DFT results

At the B2GP-PLYP-D3(BJ)//ωB97X-D3(BJ) level, the dissociation of ZrS₂ into ZrS and S in the gas phase (remark: not checked against measurements; a ground state's spin is unsure) shows a bond dissociation energy at 0 K of 5.18 eV.